First-principles data

compound & symmetry & functional & result & experiment \\
\hline
double perovskite Ca₂InNbO₆ & - & HSE06+D3 & ion-clamped dielectric constant 4.11 & - \\
AgIO3 & Pca21 & r2SCAN+D3 & E_form -0.34 eV/atom & formation enthalpy -171.1 kJ/mol (298 K) \\